Computed values

Crystal	Space group	Case	Method	Remark	Result
a-GaZnO (Ga:Zn = 5:1)	-	Ga atom (bonded to 4 O; to 5 O without the defect; 2.84 Å from the defect) at an O vacancy (charge +2; the missing O was bonded to 3 Ga; nearest metals Ga at 2.3 Å, Ga at 2.3 Å, Ga at 2.6 Å, Ga at 2.8 Å and Ga at 3.5 Å)	r2SCAN	such values missed their lab check; a learned potential made the glass	C_Q (e²qQ/h) of ⁷¹Ga 18.2 MHz; electric field gradient asymmetry parameter 0.68
Cl-for-S substitution in a suspended 2H Janus MoSSe monolayer	-	-	rev-vdW-DF2	not checked against measurements	E$_{form}$ (neutral) relative to the isolated Cl$_2$ molecule and α-S 1.05 eV
gas-phase ligand exchange Mo(N(CH3)2)4 + BH3 → MoH(N(CH3)2)3 + BH2N(CH3)2	-	-	PBE0-D3(BJ)//ωB97X-D3(BJ)	not checked against measurements	enthalpy change of the reaction at 298 K -95.3 kJ/mol
a-SiO$_2$ (4.1 OH/nm²)	-	Mo(CO)6 adsorbed on a full inhibitor layer of trimethoxy(phenyl)silane (bound by SiPh(OMe)3 + H* → SiC8H11O2* + CH4O; 2.1 per nm²), 1.45 nm² cell	optB88-vdW//r2SCAN+rVV10	not checked against measurements; one patch of a glass that a learned potential made; the slab has a lower form	E$_{ads}$ of the molecule (negative = bound) -0.81 eV
reaction Cu(C2H4)* → Cu* + C2H4* on Al-terminated θ-CuAl2(001)	-	-	harmonic transition-state theory on optB88-vdW//rev-vdW-DF2	the same calculation in rev-vdW-DF2 missed its lab check on barriers; the surface itself rearranges	log10(k$_{rev}$/s⁻¹) at 300 °C, per site at unit coverages 9.6
reconstructed, F-bearing fluorinated wurtzite ZnO(10-10) after substitution of F for O (0.7 O sites per nm², 2 F per site)	-	reaction O(surface) + 2 HF(g) → 2 F(surface) + H2O(g), 1.34 nm² cell	RPBE//r2SCAN+rVV10	not checked against measurements; a rebuilt layer, which a real surface needn't reach	average reaction energy from zero to this coverage -0.63 eV
clean (0001)-oriented α-Al$_2$O$_3$ surface	-	surface Al atom (bonded to 3 O, and to C of the adsorbate; 0.2 Å above the adsorbate-free surface's top heavy atom) beside intact adsorbed GaEt3, coverage 0.73 per nm²	r2SCAN on r2SCAN+rVV10 geometries	at best metastable, as a reacted form is lower	ground-state partial charge on Al from Bader analysis 2.46 e; final-state partial charge on Al from Bader analysis, including the charge of the core hole 2.89 e
reaction Mo(PhEt)2(g) + 16 O2(g) → Mo(s) + 16 CO2(g) + 10 H2(g)	-	PhEt: ethylbenzene	CCSD(T) with measured sublimation enthalpies	-	ΔH(298 K) of reaction -67.64 eV
gas-phase ligand exchange Ir(MeCp)(chd) + AlH3 → IrH(chd) + AlH2(MeCp)	-	chd: 1,3-cyclohexadiene	ωB97M-V//ωB97X-D3(BJ)	-	transmission coefficient κ (Eckart tunneling, highest TS, 100 °C) 1; transmission coefficient κ (Eckart tunneling, highest TS, 200 °C) 1; transmission coefficient κ (Eckart tunneling, highest TS, 300 °C) 1; transmission coefficient κ (Eckart tunneling, highest TS, 400 °C) 1
amorphous form of In$_2$O$_3$	-	O atom (bonded to 4 In; 3.69 Å from the defect) at interstitial H (charge -1; as H on metal; nearest metals In at 1.9 Å, In at 1.9 Å, In at 2.7 Å, In at 2.7 Å and In at 3.4 Å)	HSE06 on r2SCAN geometries	such values missed their lab check; a learned potential made the glass; usually not the lowest form at this charge; includes a lasting rearrangement of the glass	NQCC C_Q for ¹⁷O 3.14 MHz
CO adsorbed on bare W(110)	-	coverage 0.88 per nm², intact	rev-vdW-DF2	-	min. d(C–W), adsorbate C to surface W 2.00 Å
first intermediate in the aqueous cleavage of the Si-N bond of Si(OH)F2-NHSiH3 (a cluster model of silicon nitride) by HF with H3O⁺	-	3 further explicit waters, etchant at 1 mol/L, its parts already together, associative path; at this point: adduct	B3LYP-D4/C-PCM	-	Si–N(leaving group) distance 1.735 Å
gas-phase reaction Zn(NEt2)2 → ZnH(NEt2) + EtN=CHMe	-	-	ωB97M-V//PBE0-D3(BJ)	not checked against measurements	reaction enthalpy ΔH$_r$ at T = 298 K 85.2 kJ/mol; reaction Gibbs free energy at 298 K and 1 bar 29 kJ/mol; reaction Gibbs free energy at 500 K and 1 bar -12 kJ/mol; reaction Gibbs free energy at 700 K and 1 bar -54 kJ/mol
HfO$_2$(001) (monoclinic, clean surface)	-	reacted H2S (split into SH (on Hf) and H (on O)), coverage 0.95 per nm²	r2SCAN on r2SCAN+rVV10 geometries	the surface is metastable, as it has a lower form; other products may be lower	change in vacuum level on adsorption (after minus before) 0.11 eV
low-density a-InGaZnO$_4$ model with ρ = 5.53 g·cm⁻³	-	In atom (with a share of the trapped electrons; neighbours O at 2.02, 2.21 and 2.32 Å; nearest metal Zn at 2.43 Å; 2.98 Å from the defect) at an O vacancy holding one H (charge -1; as H on metal; the missing O was bonded to 3 In and 1 Ga; nearest metals Ga at 1.9 Å, In at 2.6 Å, In at 2.7 Å, In at 3.1 Å and Ga at 3.2 Å)	r2SCAN	not checked against measurements; a learned potential made the glass; metals trap two of the electrons, and in HSE06 such forms are almost never as stable as charge +1; includes a lasting rearrangement of the glass; without the cell's charged background, about 0.2 eV higher per unit of positive charge; with the core hole its sign may differ	initial-state In 1s core-level shift (CLS) from the mean In binding energy in the defect-free film 0.18 eV; In 1s binding energy shift in the initial-state approximation, relative to the same atom without the defect 0.28 eV
isolated neutral F–Bi diatomic system	-	lowest electronic state found, head-on collision, by centre-of-mass energy	scalar-relativistic Hartree-Fock	not checked against measurements	distance of closest approach at 300 eV 0.753 Å; distance of closest approach at 1000 eV 0.528 Å; distance of closest approach at 3000 eV 0.3577 Å
isolated neutral Na–Si diatomic system	-	lowest electronic state found, relative to the separate atoms	scalar-relativistic PBE0	not checked against measurements	energy relative to the separated atoms at R = 1.4 Å 9.675 eV; energy relative to the separated atoms at R = 1.5 Å 7.020 eV; energy relative to the separated atoms at R = 1.6 Å 4.948 eV; energy relative to the separated atoms at R = 1.8 Å 2.000 eV; energy relative to the separated atoms at R = 2 Å 0.217 eV; energy relative to the separated atoms at R = 2.2 Å -0.768 eV
Ir in place of one Si atom in the top plane of the Ni/Si-terminated NiSi(111) surface	-	axes b < a < c, Ir relaxes off the site	rev-vdW-DF2	a host atom moved far off its site	signed vertical distance of Ir above the clean slab's top atoms -0.68 Å; shift of Ir from its lattice site 1.01 Å; minimum Ir–Si interatomic distance 2.29 Å; minimum Ir–Ni interatomic distance 2.56 Å; Bader charge of the iridium atom -1.15 e; maximum relaxation distance of any host atom 1.50 Å
amorphous In-Ga-Zn oxide (In:Ga:Zn = 10:1:1)	-	O atom (bonded to 2 In and 1 Zn; 2.85 Å from the defect) at interstitial H (charge -1; as H on metal; nearest metals In at 1.9 Å, In at 1.9 Å, In at 2.4 Å, Zn at 2.7 Å and In at 3.0 Å)	HSE06 on r2SCAN geometries	such values missed their lab check; a learned potential made the glass; usually not the lowest form at this charge	NQCC C_Q for ¹⁷O 4.27 MHz
Mg$_2$Cu$_3$Si	No. 194	averaged over orientations, single crystal with fully diffuse surfaces	RPBE + a Boltzmann size-effect model	not checked against measurements; its bulk resistivity comes from a calculation that missed its lab check	295 K resistivity of a square nanowire, 5 nm × 5 nm cross-section 45.5 μΩ cm; 295 K resistivity of a square nanowire, 10 nm × 10 nm cross-section 27.5 μΩ cm; 295 K resistivity of a square nanowire, 20 nm × 20 nm cross-section 18.4 μΩ cm; 295 K resistivity of a square nanowire, 50 nm × 50 nm cross-section 12.9 μΩ cm
AlH$_2$Cl* → AlH$_2$* + Cl* on Al/Co-terminated CoAl(110)	-	-	rev-vdW-DF2	this method puts whole depositions too far uphill	ΔE of reaction with adsorbates at infinite separation 0.50 eV
ordered Hf$_{0.5}$Zr$_{0.5}$O$_2$	No. 7	Mn-for-Hf substitution (Mn$_{\mathrm{Hf}}$), an ordered alloy, in its lowest form at each charge	r2SCAN	not checked against measurements	transition level ε(−/2−) measured from the VBM 2.35 eV; pressure coefficient of the (-1/-2) charge transition level with respect to the valence band edge 39 meV/GPa; shift per unit pressure of the (-1/-2) trap depth measured from the conduction band edge, E$_C$ − E$_T$ -25 meV/GPa
C (carbon)	No. 227	migration of the vanadium interstitial, path: the lowest for long-range travel, charge 0	r2SCAN	a rival form or path lies close; this method missed its lab check	lowest principal value of the elastic dipole difference, saddle point minus orientation-averaged ground state (positive = expansive) -42.9 eV; second-largest eigenvalue of the migration dipole tensor P$_{sad}$ − ⟨P$_{gs}$⟩, ground state averaged over its orientations, positive sign for dilation 23.7 eV; max. principal value of the migration dipole tensor, transition state minus orientational average of the ground state (> 0 for expansion) 23.7 eV
TiNiSi-type LaPdSn	-	r2SCAN structure, axes b < a < c	r2SCAN with spin–orbit coupling	-	product of bulk resistivity and electron mean free path for current along a, with constant mean free path 25.6 ×10⁻¹⁶ Ω m²; b-axis ρ₀λ figure of merit in the constant-mean-free-path approximation 15.1 ×10⁻¹⁶ Ω m²; resistivity–mean free path product for transport along c, constant-λ approximation 27.0 ×10⁻¹⁶ Ω m²; resistivity × mean free path (constant MFP, based on direction-averaged conductivity) 21.0 ×10⁻¹⁶ Ω m²